Formula	Symmetry	System	Functional	Remark	Result
hafnia	Pca2₁, orthorhombic	helium interstitial migration, path: the lowest for long-range travel along one line, charge 0	PBEsol	not checked against measurements	migration barrier 1.39 eV
monolayer PtS2 on a polar monolayer of α-In2Se3-type Ga2S3	-	1×1 on 1×1 cells, the polar layer strained to fit, the polar layer's dipole away from PtS2, which lies on its sixfold side	optB86b-vdW	not checked against measurements	valence band offset (PtS2's edge minus the polar layer's) 0.603 eV; valence band edge of PtS2 relative to the vacuum below the polar layer -4.759 eV; conduction band offset (PtS2's edge minus the polar layer's) 0.482 eV; conduction band edge of PtS2 relative to the vacuum below the polar layer -3.135 eV
an isolated pair of neutral Fe atoms	-	lowest electronic state found, spin-unrestricted	scalar-relativistic Hartree-Fock	unlike r2SCAN's	net number of unpaired spins (0.25 Å apart) 4; net number of unpaired spins (1.1 Å apart) 0.00; net number of unpaired spins (1.4 Å apart) 2; net number of unpaired spins (1.5 Å apart) 2; net number of unpaired spins (1.6 Å apart) 8; net number of unpaired spins (1.8 Å apart) 8
1T-hafnium disulphide	-	indium-on-hafnium substitution	DD-RSH-CAM	a lower state may be missing; a charge may not be stable; a further charge may be stable; this method missed its lab check	highest stable charge 1 e; lowest stable charge -1 e
the gas-phase reaction V(NtBu)(NMe2)3 → V(NtBu)H(NMe2)2 + MeN=CH2	-	-	transition-state theory on r²SCAN-D4//PBE0-D3(BJ)	not checked against measurements	log10 of the high-pressure rate constant in s⁻¹ (200 °C) -8.5; log10 of the high-pressure rate constant in s⁻¹ (300 °C) -4.7; log10 of the high-pressure rate constant in s⁻¹ (400 °C) -2.1
amorphous SiO2 with 4.1 OH per nm²	-	band of the antisymmetric C-H stretch of CH3 bonded to Si (4 modes per cell) at the reacting site before the step O-H* + O-SiMe2(NMe2)* → (O)2SiMe2* + HNMe2 (earlier: SiMe2(NMe2)2 binds at O-H and loses NMe2 as HNMe2), 1.5 nm² cell	PBEsol	not checked against measurements; one small patch, and a learned potential made the glass; rough, from few k-points	infrared intensity (per cell, summed over both in-plane directions) 5.0 km/mol
Cr on Mo's site in free-standing monolayer 2H-MoSe2	-	-	rev-vdW-DF2	its spin or shape changed in this method; not checked against measurements	formation energy when neutral (from bcc Cr and bcc Mo) 0.72 eV
bilayer SnSe₂ in antiparallel alignment as it slides from the AbC AcB to the AbC BaC configuration	-	at 1 GPa vertical pressure, sites listed from the bottom up, capitals for anions	optB86b-vdW	not checked against measurements; sensitive to the choice of valence shells	sliding barrier 37.82 meV per unit cell; sliding barrier per area 2.976 meV/Å²; peak interlayer shear stress 669 MPa
(Mg, Ti)-codoped w-AlN with Mg on 8.33% and Ti on 8.33% of cation sites	-	0 GPa, one Al₄₀Mg₄Ti₄N₄₈ quasirandom supercell, lowest of the unconstrained ferroelectric switching paths found, 48 formula units	PBEsol	not checked against measurements	switching barrier 76.5 meV per formula unit
bare Si(001)-2×1	-	band of the Si-H stretch of SiH bonded to three Si (one mode per cell) at the reacting site after the step Ge2H6(g) → Ge2H5* + H* (at neighbouring atoms of two dimers in one row (bare Si and bare Si)), cell area 2.4 nm²	PBEsol	the product may have lower forms	harmonic wavenumber 2070 cm-1
the first intermediate in the aqueous cleavage of the Si-O bond of SiF3-OSi(NH2)3 (a cluster model of silicon oxynitride) by water	-	3 further explicit waters, in pure water, associative path; at this point: adduct	ωB97M-V/SMD//B3LYP-D4	-	Si-O Wiberg bond order (bond to the leaving group) 0.71; intrinsic atomic orbital charge on the central Si 2.04 e; intrinsic atomic orbital charge on the leaving O -1.02 e
wurtzite AlN doped with 16.7% Ga on the cation sites	-	unstressed, disorder represented by a single Al₄₀Ga₈N₄₈ quasirandom cell	PBEsol	the same calculation in r2SCAN+rVV10 missed its lab check	electromechanical coupling kt² 5.7 %
bare Mo(110) versus bare amorphous Al2O3	-	initial uptake of MoF6 with no inhibitor, gas-phase precursor at a pressure of 10 Pa	transition-state theory on optB88-vdW//r²SCAN+rVV10 (no better than guessing on published processes)	r2SCAN+rVV10 missed its lab check on sticking probabilities; first steps on ideal surfaces, not a film's selectivity; one patch of a glass that a learned potential made; this approach missed its lab check on selectivity; uptake on Mo(110) may be too high; uptake on bare Al2O3 may be too high	log10 of the uptake rate on Mo(110) over that on bare Al2O3 (250 °C) 0.0; log10 of the uptake rate on Mo(110) over that on bare Al2O3 (400 °C) 0.0; log10 of the uptake rate on Mo(110) over that on bare Al2O3 (550 °C) 0.0
bond scission of adsorbed BH₂ that gives BH* and H* on tungsten (110)	-	-	r²SCAN+rVV10//rev-vdW-DF2	the same calculation in rev-vdW-DF2 missed its lab check	activation barrier from the adsorbed reactant 0.37 eV
bond scission of adsorbed CCHCHCCCHO that gives CCHCHCCCO* and H* on molybdenum (111)	-	-	rev-vdW-DF2	-	C-H distance in the transition state (breaking bond) 1.45 Å; magnitude of the transition state's imaginary frequency (rigid slab) 663 cm-1; net Bader charge on the adsorbate in the transition state -3.04 e; zero-point correction to the forward barrier -0.14 eV
hydroxylated α-Al2O3(0001), with 15.3 bridging OH per nm²	-	surface O atom (bonded to 2 Al, and to Zr of the adsorbate; accepting an H bond from O; level with the adsorbate-free surface's top heavy atom) beside the adsorbed product of the step O-H* + Zr(NMe2)4 → O-Zr(NMe2)3* + HNMe2, coverage 0.73 per nm²	HSE06 ΔSCF on r²SCAN+rVV10 geometries	its lab check passed, but had no case like this; the product may have lower forms	core-level O 1s binding energy (from the vacuum level of the adsorbate-free surface, calibrated to one measured line) 533.47 eV; core-level O 1s binding-energy shift (relative to the substrate's own line) -0.69 eV